Computed values

formula	symmetry	system	functional	remark	result
Ca4N2BrI	#166	O substitutional on Br, 1 in 4	PBEsol	doubtful: the moment doesn't fit the electron count, so bands are partly filled on this k-mesh	net spin moment of the cell 0.720 μB; largest spin moment on one atom 0.397 μB
SrCa2Zn2	P4/mbm	-	BEEF-vdW	-	density of states within about 0.4 eV of the Fermi level 0.827 states/eV per atom